First-principles data

## CoNi3GeSi3 (Pm)
LDA results
remark: doubtful: the cell and its end members may not have kept one structure
alloy formation enthalpy from the Pm parent compounds Ni4GeSi3 and Co4GeSi3: -13.1 meV atom⁻¹